Computed values

Compound; System; Theory; Remark; Result
clean (111) surface of iridium; "N atom (bonded to 2 C and Hf, and to Ir of the surface; one of 2 alike) of intact adsorbed HfCp(NMe2)3, coverage 0.98 × 10¹⁴ cm⁻²"; PBEsol ΔSCF on r2SCAN+rVV10 geometries; "its lab check passed, but had no case like this; partly dissociated, with a bond stretched by over 18%"; core-level N 1s binding energy (from the Fermi level, calibrated to one measured line) 398.41 eV
clean (100) surface of TiN; "N atom (in C2H6N; bonded to 2 C, and to 2 Ti of the surface) of the adsorbed product of the step Hf(NMe2)3* → Hf(NMe2)2* + NMe2* (earlier: Hf(NMe2)4 dissociates at its bond to NMe2), coverage 0.86 × 10¹⁴ cm⁻²"; PBEsol ΔSCF on r2SCAN+rVV10 geometries; "its lab check passed, but had no case like this; the program warned about the relaxation's electronic state; the product may have lower forms"; "core-level N 1s binding energy (from the Fermi level, calibrated to one measured line) 397.97 eV; core-level N 1s binding-energy shift (relative to the substrate's own line) 0.53 eV"